| Formula | System | Theory | Remark | Result |
|---|---|---|---|---|
| amorphous Zr2Al2O7 | reaction Al-O + H2O → Al-OH + H-O of one molecule with one Al-O bond, at one 1.82 Å bond picked as typical, with the attacked Al bonded to 5 O, and the leaving O to 1 Al and 2 Zr at angles of 108° and 136° to the bond | r2SCAN+rVV10 | this method missed its lab check on reaction energies; a learned potential made the glass; other bonds change too; the search is unsure in glasses with a metal; the attacked bond doesn't fully break | energy of reaction from the separated gas molecule and glass, negative when energetically favored 0.63 eV |
| amorphous SiO2 with 4.1 OH per nm² | reaction O-H* + MoO2Cl2 → O-MoO2Cl* + HCl at a full inhibitor layer of butylphosphonic acid (bound by BuPO3H2 + OH* → PC4H10O3* + H2O; 3.4 per nm²), 1.45 nm² cell | rev-vdW-DF2//r2SCAN+rVV10 | not checked against measurements; one patch of a glass that a learned potential made; the separated products may be too high; the slab has a lower form | ΔE$_{r}$ for non-interacting reactants going to non-interacting products 1.05 eV |
| amorphous Si3N4 with 4.3 NH2 and 4.3 NH per nm² | reaction [C2F3O2]* + Ru(tmm)(CO)3 → [C2F3O2]Ru(tmm)(CO)2* + CO (Ru(tmm)(CO)3 = tricarbonyl(trimethylenemethane)ruthenium) at a full inhibitor layer of CF3COOH (bound by CF3COOH + NH2* → C2O2F3* + NH3; 3.4 per nm²), 1.16 nm² cell | rev-vdW-DF2//r2SCAN+rVV10 | not checked against measurements; its edge-sharing tetrahedra may be unusually reactive; one patch of a glass that a learned potential made; the slab has a lower form | ΔE$_{rxn}$ (separated reactants → adsorbed products) 1.25 eV; ΔE$_{r}$ for non-interacting reactants going to non-interacting products 1.39 eV |
| decomposition of adsorbed SiHOH to adsorbed OH and adsorbed SiH on the W(110) surface | - | r2SCAN+rVV10//rev-vdW-DF2 | not checked against measurements | ΔE of reaction with adsorbates at infinite separation -0.28 eV |
| the reaction AlH2(N(CH3)3)* → AlH(N(CH3)3)* + H* on Ni(111) | - | r2SCAN+rVV10//rev-vdW-DF2 | this method puts whole depositions too far uphill | ΔE of reaction with adsorbates at infinite separation -0.12 eV |
| reaction Al(N(CH3)2)(iPr-amd)* → Al(N(CH3)2)* + iPr-amd* on Al/Ni-terminated NiAl(110) | iPr-amd: N,N'-diisopropylacetamidinate | RPBE//rev-vdW-DF2 | this method puts whole depositions too far uphill | ΔE of reaction with adsorbates at infinite separation 0.99 eV |
| reaction cod* → cyclo[CH2CH2CHCHCH2CHCHCH]* + H* on Rh(211) | cod: 1,5-cyclooctadiene | rev-vdW-DF2 | not checked against measurements | ΔE of reaction with adsorbates at infinite separation -0.40 eV |
| SrTiO$_{3}$ in non-crystalline form | reaction Ti-O + H2O → Ti-OH + H-O of one molecule with one Ti-O bond, for one 1.8 Å Ti–O bond chosen for a low-energy transition state, attacked Ti bonded to 5 O, leaving O bonded to 1 Ti and 3 Sr at 94°, 105° and 156° to that bond | PBE0-D3(BJ) on r2SCAN+rVV10 geometries | the same calculation in r2SCAN+rVV10 missed its lab check on reaction energies; a learned potential made the glass; other bonds change too; the search is unsure in glasses with a metal; the molecule splits at another bond first; the attacked bond doesn't fully break | energy of reaction from the separated gas molecule and glass, negative when energetically favored -0.90 eV |
| ZnI$_{2}$* dissociation to ZnI* + I* at the (110) surface of molybdenum | - | rev-vdW-DF2 | this method puts whole depositions too far uphill; a bond is so stretched that an adsorbate may be little more than its pieces | ΔE of reaction with adsorbates at infinite separation -0.41 eV |
| bond scission in adsorbed TiI$_{2}$ yielding TiI* + I* on the Si/Ti-terminated (131) plane of the C54 polymorph of TiSi$_{2}$ (Miller indices for a < b < c) | - | r2SCAN+rVV10//rev-vdW-DF2 | this method puts whole depositions too far uphill | ΔE of reaction with adsorbates at infinite separation 0.69 eV |
| reaction Ir(hfac)* → Ir(CF3C(O)CC(CF3)O)* + H* on Ir(211) | hfac: hexafluoroacetylacetonate | RPBE//rev-vdW-DF2 | this method puts whole depositions too far uphill | ΔE of reaction with adsorbates at infinite separation -0.29 eV |
| the reaction Si(CH3)(OC(CH3)(CHC(CH3)(O)))* → acac* + SiCH3* on Cu(111) | acac: acetylacetonate | RPBE//rev-vdW-DF2 | not checked against measurements | ΔE of reaction with adsorbates at infinite separation 0.42 eV |
| reaction NbCp(CO)* → Nb(Cp)* + CO* on Si-terminated NbSi2(10-12) | - | rev-vdW-DF2 | this method puts whole depositions too far uphill; the surface itself rearranges | ΔE of reaction with adsorbates at infinite separation -0.18 eV |
| the reaction Pt(CH3)2(Cp)* → Pt(CH3)2* + (Cp)* on Si-terminated PtSi(011) (axes b < a < c) | - | optB88-vdW//rev-vdW-DF2 | this method puts whole depositions too far uphill; a pose with a barely broken bond is lower | ΔE of reaction with adsorbates at infinite separation -0.49 eV |
| boron-doped amorphous silica (4 B per 15 Si, Si$_{30}$B$_{8}$O$_{72}$ supercell) | reaction Si-O + H2O → Si-OH + H-O of one molecule with one Si-O bond, a single typical 1.63 Å bond between the attacked Si (bound to 4 O) and the leaving O (bound to 2 Si, bond angle 140°) | r2SCAN+rVV10 | this method missed its lab check on reaction energies; the glass is a bond-switching model | energy of reaction from the separated gas molecule and glass, negative when energetically favored 0.39 eV |
| clean (0001)-oriented α-Al$_{2}$O$_{3}$ slab | ligand transfer O* + MoF6 → O-MoF5* + F*, which hands F to a top Al atom (originally bonded to 3 O), 1.37 nm^2 surface supercell | ωB97M-V//r2SCAN+rVV10 | not checked against measurements; other bonds change too | energy of the product relative to the separated reactants -4.31 eV |
| bare (100)-oriented MgO substrate | etch step *MgBr + HBr(g) → *MgBr-Br + H (on 1 O) (HBr splitting its H-Br bond; once the site has reacted with 1 HBr), supercell cross-section 1.41 nm² | RPBE//r2SCAN+rVV10 | not checked against measurements; other bonds change too; the product isn't quite the equation's | energy change on forming the product from the separated reactants -0.53 eV |
| organosilica glass (SiCOH) with equimolar CH3 and Si (model composition Si$_{22}$C$_{22}$O$_{33}$H$_{66}$) | reaction Si-O + H2O → Si-OH + H-O of one molecule with one Si-O bond, scission of a representative 1.63 Å bond, with 3 O and 1 C around the attacked silicon and 2 Si subtending 130° at the leaving oxygen | PBE0-D3(BJ) on r2SCAN+rVV10 geometries | the same calculation in r2SCAN+rVV10 missed its lab check on reaction energies; the glass is a bond-switching model | energy of reaction from the separated gas molecule and glass, negative when energetically favored 0.12 eV |
| fragmentation of surface-bound CH$_{3}$NCH into surface-bound CH$_{3}$N and CH on silicon-terminated CoSi$_{2}$(111) with 13.5 predeposited silicon atoms per square nanometer | cell cross-section 1.12 nm^2 | rev-vdW-DF2 | not checked against measurements; the surface itself rearranges | ΔE of reaction with adsorbates at infinite separation -0.80 eV |
| dissociation of adsorbed CH$_{3}$F into adsorbed CH$_{3}$ and an adsorbed F atom on Al-terminated γ-TiAl(110) | - | optB88-vdW//rev-vdW-DF2 | not checked against measurements | ΔE of reaction with adsorbates at infinite separation -1.81 eV |
| elementary step CH$_{2}$NH$_{2}$* + * → CH$_{2}$NH* + H* on TaSi$_{2}$(10$\bar{1}$2) with Si termination | - | RPBE//rev-vdW-DF2 | not checked against measurements; the surface itself rearranges | ΔE of reaction with adsorbates at infinite separation 0.10 eV |
| OH-covered Cu$_{2}$O(100) (5.6 bridging OH per nm²), a model for native Cu oxide | reaction SiMe3(NMe2) → SiMe3* + NMe2* (with further changes of bonds; SiMe3(NMe2) = (dimethylamino)trimethylsilane), simulation cell cross-section 1.43 nm² | rev-vdW-DF2//r2SCAN+rVV10 | not checked against measurements; other bonds change too | ΔE$_{rxn}$ (separated reactants → adsorbed products) -1.16 eV |
| reaction Rh(CH3)Cl2* + H* → RhCl2* + CH4* on the Al/Rh-terminated RhAl(110) surface | - | r2SCAN+rVV10//rev-vdW-DF2 | this method puts whole depositions too far uphill | ΔE of reaction with adsorbates at infinite separation -0.40 eV |
| the reaction AlI* + H* → Al* + HI* on Al/Ir-terminated IrAl(110) | - | r2SCAN+rVV10//rev-vdW-DF2 | this method puts whole depositions too far uphill | ΔE of reaction with adsorbates at infinite separation 2.21 eV |
| amorphous Ta$_{2}$O$_{5}$ with 4.7 OH/nm² | reaction [C2H3O2]H* + Ru(EtCp)2 → [C2H3O2]Ru(EtCp)* + EtCpH (Ru(EtCp)2 = bis(ethylcyclopentadienyl)ruthenium) at a full inhibitor layer of acetic acid (bound by AcOH + OH* → C2H3O2* + H2O; 3.9 per nm²), less one molecule per cell,, simulation cell cross-section 1.27 nm² | HSE06-D3(BJ)//r2SCAN+rVV10 | not checked against measurements; one patch of a glass that a learned potential made; the slab has a lower form | ΔE$_{rxn}$ (separated reactants → adsorbed products) -0.02 eV; ΔE$_{r}$ for non-interacting reactants going to non-interacting products 0.85 eV |
| amorphous HfO$_{2}$ with 6.7 OH/nm² | reaction OH* + Hthd → thd* + H2O (Hthd = 2,2,6,6-tetramethyl-3,5-heptanedione (enol)), simulation cell cross-section 2.39 nm² | optB88-vdW//r2SCAN+rVV10 | not checked against measurements; one patch of a glass that a learned potential made; other bonds change too | ΔE$_{r}$ for non-interacting reactants going to non-interacting products -0.64 eV; desorption energy E$_{des}$ of the gas-phase product 0.91 eV |
| transfer of one chlorine atom from adsorbed MoO$_{2}$(NH$_{3}$)Cl$_{2}$ to the Mo/N-terminated β-Mo$_{2}$N(001) surface to leave adsorbed MoO$_{2}$(NH$_{3}$)Cl | - | r2SCAN+rVV10//rev-vdW-DF2 | this method puts whole depositions too far uphill | ΔE of reaction with adsorbates at infinite separation 0.32 eV |
| reaction RhCl(CO)* → RhCl* + CO* on Si-terminated MnP-type RhSi(011) (axes b < a < c) | - | RPBE//rev-vdW-DF2 | this method puts whole depositions too far uphill | ΔE of reaction with adsorbates at infinite separation 0.66 eV |
| the reaction Ru(PF2)(PF3)* → Ru(PF3)* + PF2* on Ru(0001) | - | optB88-vdW//rev-vdW-DF2 | this method puts whole depositions too far uphill; a bond is so stretched that an adsorbate may be little more than its pieces; a ligand is bound by another atom than usual | ΔE of reaction with adsorbates at infinite separation -0.06 eV |
| the reaction Ta(CH3O)(NH)* + H* → Ta(NH)* + CH3OH* on N-terminated ε-TaN(10-11) | - | optB88-vdW//rev-vdW-DF2 | this method puts whole depositions too far uphill | ΔE of reaction with adsorbates at infinite separation 1.98 eV |
| clean Si(001)-2×1, strained by +1.5% in its plane | reaction C (adatom) + Si (top layer) → C (top layer) + Si (adatom) (an adatom's exchange into the top layer), 2.44 nm² cell | RPBE//r2SCAN+rVV10 | not checked against measurements; a bare dimer is flat rather than buckled in some state; on this stretched face a flat dimer may be lower | reaction energy (ΔE$_{rxn}$) -0.41 eV |
| the reaction SiH2N(C(CH3)(NCH3))(CH3)* → SiHN(C(CH3)(NCH3))(CH3)* + H* on Co(0001) | - | rev-vdW-DF2 | not checked against measurements | ΔE of reaction with adsorbates at infinite separation -0.16 eV |